First-principles data

Task: estimate the RPBE//rev-vdW-DF2 result for Ti(CH₃)Cl₃/C54-TiSi₂(111) (Si termination, I precoverage 5.9 nm⁻²) (lateral cell area: 1.36 nm²) (remark: the layer has a lower arrangement that the search missed; a rough estimate, and no saddle; the path's top lies elsewhere).
Answer: barrier to passage of the molecule through the surface layer, measured from the gas phase 2.57 eV

Q: What does rev-vdW-DF2 give for Ni(CH2CHCH2)Cp adsorbed on Si-terminated NiSi2(111) precovered with 7.8 Cl per nm² (lateral cell area: 1.15 nm²) (remark: a rough estimate, and no saddle; the path's top lies elsewhere)?
A: The barrier to passage of the molecule through the surface layer, measured from the gas phase is 1.68 eV.

Q: What does optB88-vdW//rev-vdW-DF2 give for Si3H8 adsorbed on Si-terminated NbSi2(10-12) precovered with 6.5 Br per nm² (1.53 nm² cell) (remark: a rough estimate, and no saddle)?
A: The barrier to passage of the molecule through the surface layer, measured from the gas phase is 0.61 eV.

Q: What does RPBE//rev-vdW-DF2 give for MoCl₄ on the Si-terminated (112) surface of tetragonal MoSi₂ bearing 4.0 N(CH₃)₂ species per nm² (lateral cell area: 1.24 nm²) (remark: a rough estimate, and no saddle; the path's top lies elsewhere)?
A: The barrier to passage of the molecule through the surface layer, measured from the gas phase is 2.31 eV.

Task: estimate the optB88-vdW//rev-vdW-DF2 result for Ru(acac)2(CO)2 adsorbed on Ru(0001) precovered with 1.9 acac per nm² (1.59 nm² cell, acac: acetylacetonate) (remark: a rough estimate, and no saddle).
Answer: barrier to passage of the molecule through the surface layer, measured from the gas phase 0.09 eV

Task: estimate the r²SCAN+rVV10//rev-vdW-DF2 result for Ni(CO)4 adsorbed on Ni-terminated δ-Ni2Si(100) (axes b < a < c) precovered with 5.7 CH3 per nm² (1.05 nm² cell) (remark: a rough estimate, and no saddle; the path's top lies elsewhere).
Answer: barrier to passage of the molecule through the surface layer, measured from the gas phase 0.05 eV

Task: estimate the optB88-vdW//rev-vdW-DF2 result for TiI₄ on Al-terminated Al₃Ti(110) with 7.1 preadsorbed CH₃ per nm² (lateral cell area: 1.4 nm²) (remark: the layer has a lower arrangement that the search missed; the search may have missed a lower arrangement of the layer; the layer is metastable; a rough estimate, and no saddle; the path's top lies elsewhere).
Answer: barrier to passage of the molecule through the surface layer, measured from the gas phase 1.30 eV

Task: estimate the rev-vdW-DF2 result for H2 adsorbed on Mo(110) precovered with 1.7 PhMe per nm² (lateral cell area: 1.75 nm²) (remark: the search may have missed a lower arrangement of the layer; a rough estimate, and no saddle).
Answer: barrier to passage of the molecule through the surface layer, measured from the gas phase 0.35 eV